We ran HSE06 on Ca4Sb2N in I4/mmm and found that its theoretical bandgap energy is 0.00 eV.

When Al3Ga3Zn2 in Immm is calculated with SevenNet-0 (machine-learned potential), the lowest ω_opt(Γ) (< 0 if imaginary) is 33.60 1/cm.

When Mo3Se3I in R-3 is calculated with HSEsol, the electronic DOS in a window of about ±0.4 eV centered on the Fermi energy is 0.402 states/eV per atom.

We ran r2SCAN on the (001) surface of Ni4Pd3Co2 in C2/m (11.0 Å film) and found that its surface energy per unit area is 2.01 J/m².

When the (100) surface of Sn2La2Sr in P4/mbm (9.0 Å film) is calculated with SG4 (remark: doubtful: it includes the strain energy of another functional's geometry), the surface energy per unit area is 0.88 J/m².

We ran r2SCAN on Pb4Sr2Te3Se3 in C2/m and found that its theoretical bandgap energy is 1.14 eV.

We ran r2SCAN on SrTiPt2Al in I-4m2 and found that its electronic DOS in a window of about ±0.4 eV centered on the Fermi energy is 0.867 states/eV per atom.

We ran PBEsol on HfZr3P3O in Immm (remark: doubtful: the cell and its end members may not have kept one structure) and found that its ΔE_mix vs. Cmmm Zr4P3O and Cmmm Hf4P3O is -4.445 meV/atom.

When substitutional P on the Cu site in orthorhombic Cu2GeSe3 in Imm2 (1 in 10) is calculated with vdW-DF-C09, the electronic DOS in a window of about ±0.4 eV centered on the Fermi energy is 0.175 states/eV per atom.

We ran WC on the (110) surface of HfTe4 in P4/mcc (13.8 Å film) and found that its electronic DOS in a window of about ±0.2 eV centered on the Fermi energy is 0.253 states/eV per atom.

When Si substituting for As in BaAg4As2 in P42/mnm (1 in 8) is calculated with PET-OMat-S (machine-learned potential), the substitution energy is 0.80 eV.

We ran r2SCAN on the (110) surface of SnPd4Mg5 in P4/mmm (4.4 Å film) and found that its nearest-neighbor distance averaged over all atoms is 2.696 Å, its slab thickness between the outermost nuclei is 2.579 Å and its shortest interatomic distance is 2.625 Å.